{"formula": "c-silicon", "case": "C_{i}–Pt_{Si} complex, charge +1, spin 1/2, about Cs symmetry, nucleus: Si with 1 C at 1.84 Å, 3 Si at 2.33 to 2.44 Å and 1 Pt at 2.68 Å, 1.84 Å from the atom with the most spin", "xc": "DD-PBE0 on HSE06 geometries", "remark": "the isotropic part lacks core polarization", "Fermi-contact hyperfine coupling a for silicon-29 [MHz]": 22.3, "anisotropic ²⁹Si hyperfine constant b (A∥ = a + 2b) [MHz]": 0.69}